Computed values

HISS run on N_i point defect near the interface of a-HfO2 on a-In3GaZn2O8, 0.6 Å into the amorphous In3GaZn2O8 from interface 2, bonded to 2 O at charge +3, bonded to 2 Hf + 1 In + 1 O at charge -1 (remark: one site in one model; the glass itself may hold the carrier; includes a wider rearrangement of the stack; the same calculation in HSE06 missed its lab check) finished: 0/-1 CTL referenced to the VBM of amorphous In3GaZn2O8 = 3.16 eV
HISS run on Zn_Al defect near the interface between amorphous Al2O3 and the amorphous In3GaZn2O8 beneath it, 1.2 Å into the amorphous Al2O3 from interface 2, at a site bonded to 4 O (remark: one site in one model; a metastable level in HSE06; involves a charge at which the stack's own anions bond to each other; the same calculation in HSE06 missed its lab check) finished: +1/0 CTL referenced to the VBM of amorphous In3GaZn2O8 = 1.47 eV